Calculated properties

Compound, Space group, System, Theory, Result
InAlP2, "P-4m2, No. 115", -1.6% axial strain in the [110] direction, GFN1-xTB (tight binding), E_strained − E_unstrained 1.057 meV/atom; axial stress under uniaxial loading (tensile positive) -0.880 GPa
D022 TiAl3, I4/mmm, +1.5% biaxial strain in the (001) plane, SevenNet-l3i5 (machine-learned potential), E_strained − E_unstrained 4.450 meV/atom; mean in-plane stress (negative in compression) 2.937 GPa